Computed values

Task: estimate the r²SCAN result for a complex of substitutional magnesium on the silicon site and substitutional vanadium on the silicon site in 4H-silicon carbide (4H polytype, charge -1, Cs symmetry, local vibrational mode: the 4th highest of 5, mostly of atoms other than the defect's Mg, in a phonon gap) (remark: the structure may be metastable in r2SCAN).
Answer: mode KE fraction on one C (2.10 Å from defect Mg) 0.54, proportion of the vibrational mode's kinetic energy localised on the magnesium of the defect 0.05 and fraction of the mode's kinetic energy on a nearby C atom 0.02